Simulation summary

Compound  Space group  Theory  Magnetic moment per atom [Bohr magnetons per atom]
rhodium cobalt carbide (RhCo₃C)  #221  DFT-LDA  0.9